DFT results

## PuCsHBr₆ (P1)
r2SCAN+U results
H–Br nearest-neighbor distance: 1.52 Å
Pu–Br nearest-neighbor distance: 2.70 Å
Cs–Br nearest-neighbor distance: 3.73 Å

## SnMgLa (Pnma)
r2SCAN meta-GGA results
ΔHf: -0.70 eV/atom

## Ir₂La₅Ge (I4/mcm)
r2SCAN meta-GGA results
average interband ε₂ between 800 and 2500 nm: 42

## AuCu₂Y₂ (P4/mbm)
r2SCAN meta-GGA results
ρλ product along the least favorable axis: 14.8 ×10⁻¹⁶ Ω m²

## InHgSeCl (P3m1)
r2SCAN+rVV10 shifted to the HSE06 gap results
static refractive index n(0): 2.37
high-frequency relative permittivity: 5.60
n at 589 nm: 2.63
static electronic birefringence: 0.041
birefringence (λ = 589 nm): 0.093
E_onset (direct absorption, α = 1/μm): 2.50 eV

## Fr2CeAg2Te4 (C2/m)
HSE06 hybrid DFT results
calculated energy gap: 0.75 eV

## MgTi2Ir2 (P4/mbm)
r2SCAN meta-GGA results
average interband ε₂ between 800 and 2500 nm: 21

## K₃Fe₂P₃O₁₂ (C2/c)
r2SCAN+U results
average net Bader charge per K atom: 0.89 e
average net Bader charge per Fe atom: 2.00 e
average net Bader charge per P atom: 3.87 e
average net Bader charge per O atom: -1.52 e

## BaAgVTe3 (P21/m)
r2SCAN+rVV10 results
calculated energy gap: 0.00 eV

## SrMg6Ag2 (P4/mmm)
r2SCAN meta-GGA results
real permittivity ε′ at 633 nm: -20
imaginary dielectric function ε2(633 nm): 13

## NbHf₄N₄ (I4/m)
r2SCAN meta-GGA results
Fermi-level density of states g(EF) in the presence of SOC: 0.31 per eV per atom
binding energy per atom relative to free atoms (SOC included): 7.16 eV/atom

## Ga₁₂PdSc₄ (Im3̄m)
r2SCAN meta-GGA results
ΔHf: -0.55 eV/atom

## AlGa₂Ca₆ (Immm)
r2SCAN meta-GGA results
ρλ product along the least favorable axis: 40.2 ×10⁻¹⁶ Ω m²
transport spin polarisation: -4 %

## PbFCl-type praseodymium oxide chloride
r2SCAN meta-GGA results
Pr 5d orbital occupancy per atom: 1.2
normalized first moment of the occupied Pr 5d projected density of states about the VBM: -1.92 eV
O 2p orbital occupancy per atom: 4.8
normalized first moment of the occupied O 2p projected density of states about the VBM: -1.08 eV
Cl 3p orbital occupancy per atom: 5.5
normalized first moment of the occupied Cl 3p projected density of states about the VBM: -1.98 eV

## trizinc dicitrate dihydrate (P1̄)
r2SCAN+rVV10 results
second-order elastic constant C11: 23.5 GPa
second-order elastic constant C12: 14.1 GPa
second-order elastic constant C13: 22.2 GPa
second-order elastic constant C22: 25.9 GPa
second-order elastic constant C23: 10.0 GPa
second-order elastic constant C33: 102 GPa

## CrTiGe (I4/mmm)
r2SCAN meta-GGA results
bare intraband plasma frequency ħω_p: 3.25 eV
smallest eigenvalue of the unscreened plasma frequency tensor: 2.49 eV
lowest plasmon frequency: 18.29 eV
quasi-static Q_LSPR (−ε1/ε2) at 633 nm: 0.05
solar absorptivity of the opaque material: 45 %
daylight transmittance of a 10 nm film: 26 %

## AlLa₁₂Si₅ (Immm)
r2SCAN meta-GGA results
ratio of absorption cross-section to particle volume for a small sphere suspended in water at wavelengths of 400 to 700 nm: 17 μm²/μm³
ratio of absorption cross-section to particle volume for a small sphere suspended in water at wavelengths of 700 to 1350 nm: 4.7 μm²/μm³

## NpBa₂LiO₆ (C2/m)
r2SCAN meta-GGA results
average volume per atom: 14.7 Å³ per atom

## L12 Mn3Ir (Pm-3m)
r2SCAN meta-GGA results
d ln μ/d ln V of the magnetic moment μ: 0.74
incompressibility K: 142 GPa

## Ga₂Ni₄Y₂Ba (C2/m)
r2SCAN meta-GGA results
calculated energy gap: 0.00 eV

## In₄CuIrSr₂ (Amm2)
r2SCAN meta-GGA results
shear modulus G: 29.2 GPa
E-modulus: 74.1 GPa
Poisson's ratio ν: 0.27
D_calc: 7.61 g/cc
incompressibility K: 50.6 GPa
universal anisotropy index (5G_V/GR + KV/KR − 6): 0.74

## ZnMg₁₄Sb (Amm2)
r2SCAN meta-GGA results
bare intraband plasma frequency ħω_p: 4.59 eV
smallest eigenvalue of the unscreened plasma frequency tensor: 4.27 eV
lowest plasmon frequency: 11.58 eV
quasi-static Q_LSPR (−ε1/ε2) at 633 nm: 1.9
solar absorptivity of the opaque material: 15 %
daylight transmittance of a 10 nm film: 19 %

## Nb₆LaK₂Cl₁₈ (R3̄)
r2SCAN meta-GGA results
ΔHf: -1.82 eV/atom

## PbTlKS₂ (C2/m)
r2SCAN + spin-orbit coupling results
valence-band spin splitting: 0.00 meV
α (VB spin splitting): 0.00 eV Å
CB spin splitting: 0.00 meV
spin-splitting parameter α of the conduction band: 0.00 eV Å

## NaPrP2S6 (P21/c)
r2SCAN shifted to the HSE06 gap results
remark: 4f levels left out
E_onset (direct absorption, α = 1/μm): 3.94 eV
calculated absorption onset energy minus bandgap: 0.12 eV
E_onset (direct absorption, α = 10/μm): 4.11 eV
coefficient of direct absorption for 589 nm light: 0.00 per μm
ideal PCE at 0.5 μm absorber thickness (direct transitions only): 0.1 %

## Cu₂CaS₂ (P3̄m1)
r2SCAN meta-GGA results
K/G: 2.21
longitudinal wave velocity: 5.46 km s⁻¹
vt: 2.90 km s⁻¹
Debye-averaged speed of sound: 3.24 km s⁻¹
TD: 374 K
κph,min: 0.94 W/m-K

## Mg₂Y₃Sb₃O₁₄ (R3̄m)
r2SCAN meta-GGA results
DOS effective mass md* of the conduction band: 0.42 m₀
conduction band effective density of states Nc at room temperature: 6.8e+18 cm^-3
gap to the next-higher conduction band: 1.63 eV
hole effective mass mp*: 2.1 m₀
valence-band density-of-states effective mass: 7.8 m₀
Nv at room temperature: 5.4e+20 cm^-3

## Al₃GaAg₄La₂ (P4̄m2)
r2SCAN meta-GGA results
ρλ product along the least favorable axis: 20.2 ×10⁻¹⁶ Ω m²

## Sc3IrGa3Si2 (P-62m)
r2SCAN meta-GGA results
Ga–Si nearest-neighbor distance: 2.54 Å
Ir–Ga nearest-neighbor distance: 2.59 Å
Sc–Ir nearest-neighbor distance: 2.74 Å

## Bi₆IrRu (C2/m), Mössbauer signal from 99Ru nuclei
r2SCAN+rVV10 results
Ru Mössbauer isomer shift with respect to ruthenium metal: -0.59 mm/s
signed quadrupole coupling constant (QCC) of Ru: 0.19 mm/s
principal component of the electric field gradient at the ruthenium site: 2.41 ×10²¹ V/m²
electric field gradient asymmetry η at the ruthenium nucleus: 0.29

## MgIrB4 (Pbam)
r2SCAN meta-GGA results
ε2^inter(0.5 eV): 15
ε2^inter(0.75 eV): 8.2
ε2^inter(1 eV): 6.4
ε2^inter(1.25 eV): 6.6
ε2^inter(1.5 eV): 7.3
ε2^inter(2 eV): 9.7

## HfV4Mn5 (P4/mmm)
r2SCAN meta-GGA results
reflection dip wavelength λ_dip: 520 nm
dip reflectance: 46 %